First-principles data

Task: estimate the HSE06 on r2SCAN geometries result for an In atom (bonded to 5 O; 3.24 Å from the defect) at interstitial H (charge -1; as H on metal; nearest metals Ga at 1.8 Å, In at 2.0 Å, Zn at 2.3 Å, Ga at 2.9 Å and In at 3.2 Å) in InGaZnO4 in the amorphous state (remark: such values missed their lab check, which had only other elements; a learned potential made the glass; usually not the lowest form at this charge; includes a lasting rearrangement of the glass).
Answer: quadrupole coupling C_Q of ¹¹⁵In 212 MHz

Q: What does HSE06 on r2SCAN geometries give for an In atom (bonded to 6 O; 2.13 Å from the defect) at an O vacancy holding one H (charge -1; as H on metal; the missing O was bonded to 4 Zn; nearest metals Zn at 1.5 Å, Zn at 1.7 Å, In at 2.1 Å, Zn at 2.7 Å and Zn at 3.3 Å) in amorphous In-Ga-Zn oxide (In:Ga:Zn = 1:1:4) (remark: such values missed their lab check, which had only other elements; a learned potential made the glass; it may ionize in a larger cell; metals trap two of the electrons, and in HSE06 such forms are almost never as stable as charge +1)?
A: The quadrupole coupling C_Q of ¹¹⁵In is 300 MHz.

Q: What does DFT (r2SCAN) give for an In atom (bonded to 5 O; 3.06 Å from the defect) at an O vacancy holding one H (charge +1; as H on metal; the missing O was bonded to 2 In and 1 Zn; nearest metals In at 1.8 Å, Zn at 1.9 Å, In at 2.1 Å, In at 3.3 Å and Zn at 3.4 Å) in amorphous In-Ga-Zn oxide (In:Ga:Zn = 3:1:1) (remark: such values missed their lab check, which had only other elements; a learned potential made the glass; includes a lasting rearrangement of the glass; the sign means little, as η is near 1)?
A: The quadrupole coupling C_Q of ¹¹⁵In is -96 MHz and the field-gradient asymmetry η is 0.96.

Task: estimate the LAK on r2SCAN geometries result for an In atom (bonded to 6 O; 3.37 Å from the defect) at interstitial H (charge -1; as a hydroxyl; nearest metals Ga at 2.7 Å, In at 2.7 Å, In at 2.8 Å, In at 2.9 Å and In at 3.1 Å) in amorphous In-Ga-Zn-O (In:Ga:Zn = 2:2:1) (remark: such values missed their lab check, which had only other elements; a learned potential made the glass; metals trap two of the electrons, and in HSE06 such forms are almost never as stable as charge +1).
Answer: quadrupole coupling C_Q of ¹¹⁵In 239 MHz

Task: estimate the DFT (r2SCAN) result for an In atom (bonded to 5 O; 2.75 Å from the defect) at interstitial H (charge +1; as a hydroxyl; nearest metals Zn at 2.4 Å, Ga at 2.5 Å, In at 2.6 Å, In at 2.7 Å and In at 2.7 Å) in amorphous In-Ga-Zn oxide (In:Ga:Zn = 2:1:1) (remark: such values missed their lab check, which had only other elements; a learned potential made the glass).
Answer: quadrupole coupling C_Q of ¹¹⁵In -230 MHz and field-gradient asymmetry η 0.37

Q: What does HSE06 on r2SCAN geometries give for an In atom (bonded to 6 O; 3.70 Å from the defect) at an O vacancy holding one H (charge +1; as H on metal; the missing O was bonded to 4 In; nearest metals In at 1.8 Å, In at 2.6 Å, In at 2.6 Å, In at 3.6 Å and In at 3.6 Å) in In2O3 in the amorphous state (remark: such values missed their lab check, which had only other elements; a learned potential made the glass; includes a lasting rearrangement of the glass)?
A: The quadrupole coupling C_Q of ¹¹⁵In is 251 MHz.

Q: What does LAK on r2SCAN geometries give for an In atom (neighbours O at 2.12, 2.12, 2.20 and 2.20 Å; H at 1.84 Å; nearest metal Ga at 3.19 Å; 1.84 Å from the defect) at an O vacancy holding two H (charge +2; as one H on metal and a hydroxyl; the missing O was bonded to 2 In, 1 Ga and 1 Zn; nearest metals In at 2.0 Å, In at 2.2 Å, Ga at 2.2 Å, Zn at 2.9 Å and Ga at 3.4 Å) in amorphous In-Ga-Zn-O (In:Ga:Zn = 3:1:2) (remark: such values missed their lab check, which had only other elements; a learned potential made the glass)?
A: The quadrupole coupling C_Q of ¹¹⁵In is -156 MHz and the field-gradient asymmetry η is 0.57.

Task: estimate the LAK on r2SCAN geometries result for an In atom (bonded to 5 O; 2.60 Å from the defect) at an O vacancy holding two H (charge +2; as one H on metal and a hydroxyl; the missing O was bonded to 3 In and 1 Zn; nearest metals Zn at 1.9 Å, In at 2.2 Å, In at 2.2 Å, In at 2.7 Å and Zn at 3.3 Å) in In-Zn-O in the amorphous phase (In:Zn at. ratio 1:1) (remark: such values missed their lab check, which had only other elements; a learned potential made the glass; the structure isn't a minimum in HSE06).
Answer: quadrupole coupling C_Q of ¹¹⁵In -151 MHz